## antimony phosphate (space group P21/m, No. 11)
r²SCAN+SOC results
valence-band spin-splitting energy: 0.00 meV
valence-band spin-splitting coefficient α: 0.00 eV Å
conduction-band spin splitting Δ_c: 0.00 meV
linear spin-splitting coefficient of the conduction band: 0.00 eV Å

## C8H18ClLiN2O4 (space group Fdd2, No. 43)
r²SCAN+SOC results
valence-band spin-splitting energy: 7 meV
conduction-band spin splitting Δ_c: 0.00 meV